First-principles data

Task: estimate the r2SCAN+rVV10 result for Pt at the Sn position (Pt_Sn) (6-fold site) in Sn3O4 in No. 14 (substitution level 1/12).
Answer: a 8.152 Å, b 4.821 Å, c-axis lattice parameter 5.708 Å, average distance from the dopant site to its 6 nearest neighbors 2.018 Å and relative change in volume per atom -1.179 %

Task: estimate the r2SCAN result for K at the La position (K_La) in In8FeLa2 in No. 123 (substitution level 1/8) (remark: not the ground state).
Answer: a 4.748 Å, c-axis lattice parameter 12.43 Å, average distance from the dopant site to its 13 nearest neighbors 3.380 Å and relative change in volume per atom 0.256 %

Q: What does r2SCAN give for NiCoHfSi3 in No. 160?
A: The a is 3.864 Å and the c-axis lattice parameter is 20.08 Å.

Task: estimate the r2SCAN result for Al3Pd12Nb in No. 123.
Answer: a 3.901 Å and c-axis lattice parameter 15.50 Å